Calculations on a F-on-Te substitution (F_Te) in MgBe₂Te₃ (No. 9) (Wyckoff position 4a (0.36, 0.4, 0.1)) with DFT-HSE06 yield a transition level ε(-/+) measured from the VBM of 1.91 eV and a transition level ε(-/+) measured down from the CBM of 0.85 eV.